Cr3SeI4Cl3 (P3m1) by r2SCAN+U+rVV10 -> saturation magnetization 0.33 T
Na2NpBr6 (P42/mnm) by r2SCAN+rVV10 -> saturation magnetization 0.12 T
Mg2Mn3ScS8 (C2/m) by r2SCAN -> saturation magnetization 0.16 T, spin polarization at the Fermi level 40 %
Cs3PaPu2Te6 (C2/m) by r2SCAN+rVV10 -> saturation magnetization 0.28 T, spin polarization at the Fermi level 100 %
Ni5Rh2Cu (I4/mmm) by r2SCAN -> saturation magnetization 0.69 T, spin polarization at the Fermi level -56 %
Hf5FeZn4 (P4/mmm) by r2SCAN -> saturation magnetization 0.035 T, spin polarization at the Fermi level 2 %
Mg3Cr3O8 (R-3m) by r2SCAN+U -> saturation magnetization 0.64 T, spin polarization at the Fermi level 100 %
Fe2Co8Rh (C2/m) by r2SCAN -> saturation magnetization 1.97 T, spin polarization at the Fermi level -62 %
Cr2Ni9Pd (P4/mmm) by r2SCAN -> saturation magnetization 0.38 T, spin polarization at the Fermi level -38 %
Sr2RuIrO6 (R-3) by r2SCAN -> saturation magnetization 0.29 T
Ta3Mn3C (I41md) by r2SCAN -> saturation magnetization 0.27 T, spin polarization at the Fermi level 8 %
Na4Cu(P3O9)2·4H2O (P-1) by r2SCAN -> saturation magnetization 0.026 T
La5Sn3Cl (P63/mcm) by r2SCAN -> saturation magnetization 0.082 T, spin polarization at the Fermi level 88 %
ferrous mercury thiocyanate (I-4) by r2SCAN -> saturation magnetization 0.16 T
AgTi4(PO4)6 (P-1) by r2SCAN -> saturation magnetization 0.026 T
Rb2Ac2PaS6 (C2/m) by r2SCAN+rVV10 -> saturation magnetization 0.031 T
Ag3F4 (I-42d) by r2SCAN -> saturation magnetization 0.12 T
Ag3PtCl2F6 (C2/m) by r2SCAN -> saturation magnetization 0.031 T, spin polarization at the Fermi level -47 %
Cs2VOF4·H2O (C2/c) by r2SCAN+U -> saturation magnetization 0.067 T
CsIn2PuBr6 (P1) by r2SCAN+rVV10 -> saturation magnetization 0.16 T
YFeCo (Imma) by r2SCAN -> saturation magnetization 0.75 T, spin polarization at the Fermi level -40 %
RbMnNpO6 (P312) by r2SCAN+U -> saturation magnetization 0.23 T
Co2Pt3Cu (P4/mmm) by r2SCAN -> saturation magnetization 0.75 T, spin polarization at the Fermi level -53 %
TlMnGaF6 (P312) by r2SCAN+U -> saturation magnetization 0.39 T
MnFeIr4Ga2 (P4/mmm) by r2SCAN -> saturation magnetization 0.96 T, spin polarization at the Fermi level 81 %
Hf6GaSn (Pm-3) by r2SCAN -> saturation magnetization 0.051 T, spin polarization at the Fermi level 16 %
Sc3MgN (Pm) by r2SCAN -> saturation magnetization 0.018 T, spin polarization at the Fermi level -21 %
Ca2YAg (P4mm) by r2SCAN -> saturation magnetization 0.057 T, spin polarization at the Fermi level 26 %
Hf4V3Mn5 (Amm2) by r2SCAN -> saturation magnetization 0.28 T, spin polarization at the Fermi level -4 %
Cr2VO6 (P42/mnm) by r2SCAN+U -> saturation magnetization 0.67 T, spin polarization at the Fermi level 100 %
Ti3RhPtIn3 (P-6) by r2SCAN -> saturation magnetization 0.003 T, spin polarization at the Fermi level -3 %
Cu6CoF12 (P-1) by r2SCAN+U -> saturation magnetization 0.053 T, spin polarization at the Fermi level -100 %